Calculated properties

Q: What does r2SCAN give for a V_{Cd}⁰ center (next to 1 Se and 3 Te) in ordered CdSe0.5Te0.5 in #156 (36-atom cell)?
A: The average outward breathing displacement of the defect's nearest neighbours is -0.283 angstrom and the maximum host-atom displacement is 0.314 angstrom.

Q: What does r2SCAN give for a 2D slab of ordered Sn0.5Ge0.5Bi2Te4 in #10 (2 layers)?
A: The electron affinity is 4.21 eV.

Q: What does HSE06 give for a film, in (100) orientation, of AlGaZn2Ca (about 10 Å thick ({100} on the underlying tetragonal axes), with In for the outermost Al)?
A: The work function is 4.06 eV.

Task: estimate the r2SCAN result for the (100) facet of ZnPtHf in #63 (6.5 Å film) (remark: doubtful).
Answer: density of states within about 0.2 eV of the Fermi energy 0.640 states/eV per atom

Q: What does HSE06 give for ordered ZnSn0.5Ge0.5N2 in #7?
A: The calculated band gap Eg is 2.19 eV.

Task: estimate the PET-OMat-S (machine-learned potential) result for AuZr3N in #221.
Answer: modulus of rigidity (Hill average) 66.03 GPa, E_Hill 173.9 GPa, elastic stiffness constant C11 266.1 GPa, elastic stiffness constant C12 104.1 GPa, elastic stiffness constant C44 57.59 GPa and Poisson's ratio (Voigt–Reuss–Hill average) 0.317

Q: What does r2SCAN give for a neutral Pd-on-Cl antisite in a sheet of PdCl2 (36-atom cell) (remark: doubtful)?
A: The electron affinity is 5.85 eV.

Q: What does HSE06+D3 give for GeSbSe in #12?
A: The calculated lowest direct band-gap energy E_dir is 1.228 eV.